First-principles data

Calculations on holes in CaO2 (Immm) with r2SCAN+SOC yield a S at carrier concentration 1e+18 cm⁻³ and T = 300 K of 605 μV/K, a S at carrier concentration 1e+19 cm⁻³ and T = 300 K of 407 μV/K, a S at carrier concentration 1e+20 cm⁻³ and T = 300 K of 217 μV/K and a S at carrier concentration 1e+21 cm⁻³ and T = 300 K of 76 μV/K.
With r2SCAN+SOC, we obtain for hole-type charge carriers in strontium dihydride (P63/mmc) a S at carrier concentration 1e+18 cm⁻³ and T = 900 K of 554 μV/K, a S at carrier concentration 1e+19 cm⁻³ and T = 900 K of 356 μV/K and a S at carrier concentration 1e+20 cm⁻³ and T = 900 K of 168 μV/K.
Calculations on BaCuCrSe3 (P21/m) (at 600 K) with r2SCAN meta-GGA yield a phonon thermal conductivity in the a direction inside one 100 nm grain of 0.62 W m-1 K-1, a lattice thermal conductivity along the b axis within a single 100 nm grain of 1.3 W m-1 K-1 and a κ_L ∥ c (within one 100 nm grain) of 0.73 W m-1 K-1.
Calculations on SrAg2SnSe2S2 (C2) with r2SCAN+rVV10 and r2SCAN (remark: signs depend on the cell's orientation) yield a piezoelectric charge coefficient d14 of -10.1 pC/N, a piezoelectric charge coefficient d16 of 7.3 pC/N, a piezoelectric charge coefficient d21 of 0.6 pC/N, a piezoelectric charge coefficient d22 of -1.4 pC/N, a piezoelectric charge coefficient d23 of 5.5 pC/N and a piezoelectric charge coefficient d25 of -39.2 pC/N.
With r2SCAN meta-GGA, we obtain for ZnIrAsO6 (P-31c) (at 600 K) a phonon frequency at which cumulative κ_lat reaches 50% of the total of 66 cm^-1 and a phonon frequency at which cumulative κ_lat reaches 90% of the total of 191 cm^-1.
With r2SCAN+rVV10, we obtain for PH4Br (P4/nmm) an average on-site harmonic force constant for phosphorus of 585 N/m, an average on-site harmonic force constant for hydrogen of 139 N/m and an average on-site harmonic force constant for bromine of 32 N/m.
With HSE06+SOC, we obtain for hole-type charge carriers in strontium titanium trioxide (P21/m) a S at carrier concentration 1e+18 cm⁻³ and T = 600 K of 782 μV/K, a S at carrier concentration 1e+19 cm⁻³ and T = 600 K of 584 μV/K, a S at carrier concentration 1e+20 cm⁻³ and T = 600 K of 386 μV/K and a S at carrier concentration 1e+21 cm⁻³ and T = 600 K of 193 μV/K.
With r2SCAN meta-GGA, we obtain for AgZn2GaS4 (I-42m) (at 300 K) a phonon frequency at which cumulative κ_lat reaches 50% of the total of 34 cm^-1 and a phonon frequency at which cumulative κ_lat reaches 90% of the total of 114 cm^-1.
With r2SCAN+rVV10, we obtain for AgBiTeSe (P63mc) an energy above hull (E_hull) of 42 meV atom⁻¹, a cohesion energy of 2.96 eV/atom, a calculated density of 7.27 g/cm3 and a formation energy per atom including spin-orbit coupling of -0.169 eV/atom.
Calculations on Cs2V5O13 (I4mm) with r2SCAN+U and HSE06 yield a highest polar longitudinal optical phonon frequency of 1067 cm^-1.
With r2SCAN+rVV10, we obtain for BaMg2Sb2 (P-3m1) (at 600 K) a median mean free path (MFP) of heat-conducting phonons of 22 nm, a median group velocity of heat-carrying phonons of 1.9 km s⁻¹ and a median lifetime of heat-carrying phonons of 12 ps.
With r2SCAN meta-GGA, we obtain for SrCuAs (P63/mmc) (at 600 K) a frequency below which phonons contribute 50% of κ_L in 100 nm grains of 72 cm^-1 and a frequency below which phonons contribute 90% of κ_L in 100 nm grains of 133 cm^-1.
With r2SCAN+rVV10, we obtain for Cs3Na2SnP3 (Cmce) a frequency of the highest phonon mode of 313 cm^-1, a highest zone-center longitudinal optical phonon frequency of 313 cm^-1, a mean vibrational frequency of 139 cm^-1, a Debye temperature from the first moment of the phonon density of states of 266 K, a widest phononic band gap of 7 cm^-1 and a vibrational energy at 0 K of 25.8 meV atom⁻¹.
Calculations on Sr2ZrGeO6 (Fm-3m) with r2SCAN meta-GGA yield a calculated E_g^dir of 4.84 eV.
Calculations on Mg2InTaO6 (R3) with r2SCAN meta-GGA yield an electron–LO-phonon coupling constant α_e of 2.68, an e⁻ polaron binding energy of 217 meV, an e⁻ polaron eff. mass of 2.0 mₑ and an effective LO phonon energy ħω_LO of 78 meV.
Calculations on hafnium zirconate (I41md) with r2SCAN meta-GGA (remark: signs depend on the cell's orientation) yield a lattice contribution to the linear electro-optic coefficient r13 of 0.03 pm/V, a lattice contribution to the linear electro-optic coefficient r51 of 0.00 pm/V and a lattice contribution to the linear electro-optic coefficient r33 of -0.02 pm/V.